[MACE-MPA-0 (machine-learned potential)] CsS₂O₆ (Fd-3m): volume = 11.5 Å³/atom
[CHGNet 0.3.0 (machine-learned potential)] titanium tantalum oxide (TiTaO₄) (Cmmm), ε_[010] = -2%, uniaxial: volume = 11.4 Å³/atom
[DFT-PBE] indium sodium oxide (InNaO) (P4/mmm), (001) in-plane biaxial strain of -0.5%: volume = 17.6 Å³/atom
[PET-OMat-S (machine-learned potential)] RhNi2Fe3 (P3m1): volume = 12.0 Å³/atom